tetragonal BaTiO3 (P4mm), Mo on Ba's site, in the growth that favours it most, with chemical potentials relative to the elements of 0 eV for Mo and -3.59 eV for Ba by r2SCAN with HSE06 band edges (remark: the perfect host is probably unstable at 0 K; not checked against measurements) → E_form at the VBM (q = +1) -0.49 eV